{"formula": "Y2O2Se (yttrium oxyselenide)", "sg": "P-3m1", "xc": "DFT-r2SCAN", "shear modulus [GPa]": 68, "Young's modulus [GPa]": 170}
{"formula": "LaWB4", "sg": "Pbam", "xc": "r2SCAN+rVV10", "shear modulus [GPa]": 181, "Young's modulus [GPa]": 420}
{"formula": "SrAgVO4", "sg": "P21/c", "xc": "DFT-r2SCAN", "shear modulus [GPa]": 29, "Young's modulus [GPa]": 77}
{"formula": "Ti12SiN16", "sg": "I-43m", "xc": "DFT-r2SCAN", "shear modulus [GPa]": 173, "Young's modulus [GPa]": 425}
{"formula": "Ba7Hf4O13", "sg": "I4/mmm", "xc": "DFT-r2SCAN", "shear modulus [GPa]": 50, "Young's modulus [GPa]": 119}
{"formula": "Zn3AsTe2", "sg": "Cmc21", "xc": "r2SCAN+rVV10", "shear modulus [GPa]": 15, "Young's modulus [GPa]": 40}
{"formula": "Sc2TaN3", "sg": "P6_3/mmc", "xc": "DFT-r2SCAN", "shear modulus [GPa]": 197, "Young's modulus [GPa]": 473}
{"formula": "Ni2Ir3Zn3", "sg": "P4/mmm", "xc": "DFT-PBEsol", "shear modulus [GPa]": 107, "Young's modulus [GPa]": 276}
{"formula": "MgNi8Zn11Ge4", "sg": "Imm2", "xc": "r2SCAN+rVV10", "shear modulus [GPa]": 56, "Young's modulus [GPa]": 148}
{"formula": "La3Bi5O8I4Cl4", "sg": "Pmm2", "xc": "r2SCAN+rVV10", "shear modulus [GPa]": 27, "Young's modulus [GPa]": 67}
{"formula": "TiNiGe", "sg": "Pnma", "xc": "DFT-r2SCAN", "shear modulus [GPa]": 92, "Young's modulus [GPa]": 234}
{"formula": "CaY14HfON15", "sg": "P4mm", "xc": "r2SCAN+rVV10", "shear modulus [GPa]": 128, "Young's modulus [GPa]": 308}
{"formula": "double perovskite LiLa2MoO6", "xc": "r2SCAN+U", "shear modulus [GPa]": 52, "Young's modulus [GPa]": 133}
{"formula": "Zn2Ga2S5", "sg": "C2", "xc": "DFT-r2SCAN", "shear modulus [GPa]": 30, "Young's modulus [GPa]": 76}
{"formula": "K3Y3AgMg3CdAlSe5S7", "sg": "P1", "xc": "r2SCAN+rVV10", "shear modulus [GPa]": 22, "Young's modulus [GPa]": 57}
{"formula": "TiGe2V2O10", "sg": "P4_2/mnm", "xc": "r2SCAN+U", "shear modulus [GPa]": 138, "Young's modulus [GPa]": 350}
{"formula": "Ta4SbSe", "sg": "Pmma", "xc": "DFT-r2SCAN", "shear modulus [GPa]": 35, "Young's modulus [GPa]": 86}
{"formula": "Ba2Ta7O8S2", "sg": "I4/mmm", "xc": "DFT-r2SCAN", "shear modulus [GPa]": 89, "Young's modulus [GPa]": 220}
{"formula": "LiLaPd6B", "sg": "P4/nmm", "xc": "DFT-r2SCAN", "shear modulus [GPa]": 38, "Young's modulus [GPa]": 104}
{"formula": "ZrTaPd6", "sg": "P6_3/mmc", "xc": "DFT-r2SCAN", "shear modulus [GPa]": 89, "Young's modulus [GPa]": 234}
{"formula": "titanium dioxide-II", "sg": "Pbcn", "measured": "TiO2 (phase not stated): Young's modulus = 280 GPa (typical, dense ceramic); TiO2 (rutile, P42/mnm): shear modulus = 113.6 GPa (298 K)", "xc": "DFT-r2SCAN", "shear modulus [GPa]": 94, "Young's modulus [GPa]": 248}
{"formula": "Cu2SnSeS2", "sg": "Cmc2_1", "xc": "DFT-r2SCAN", "shear modulus [GPa]": 27, "Young's modulus [GPa]": 73}
{"formula": "La2Be2O5 (lanthanum beryllate)", "sg": "C2/c", "xc": "DFT-r2SCAN", "shear modulus [GPa]": 82, "Young's modulus [GPa]": 210}
{"formula": "Bi2Mg4O9", "sg": "Pbcn", "xc": "DFT-r2SCAN", "shear modulus [GPa]": 69, "Young's modulus [GPa]": 176}
{"formula": "CuAu-I Ga0.5Al0.5As", "xc": "DFT-r2SCAN", "shear modulus [GPa]": 46, "Young's modulus [GPa]": 115}
{"formula": "Al3TaMo4O20", "sg": "P-1", "xc": "r2SCAN+U", "shear modulus [GPa]": 30, "Young's modulus [GPa]": 74}
{"formula": "Cr8PaTiSn7As7O48", "sg": "C2", "xc": "r2SCAN+U", "shear modulus [GPa]": 115, "Young's modulus [GPa]": 293}
{"formula": "Sc2Co3Si5", "sg": "C2/c", "xc": "DFT-r2SCAN", "shear modulus [GPa]": 90, "Young's modulus [GPa]": 228}
{"formula": "Ba4Cu3ReO12", "sg": "I4/mmm", "xc": "r2SCAN+U", "shear modulus [GPa]": 36, "Young's modulus [GPa]": 96}
{"formula": "behierite (tantalum borate)", "xc": "DFT-r2SCAN", "shear modulus [GPa]": 171, "Young's modulus [GPa]": 432}
{"formula": "TaW4Bi", "sg": "P4/nmm", "xc": "DFT-r2SCAN", "shear modulus [GPa]": 45, "Young's modulus [GPa]": 113}
{"formula": "Mg3Cu2", "sg": "P4132", "xc": "DFT-r2SCAN", "shear modulus [GPa]": 34, "Young's modulus [GPa]": 89}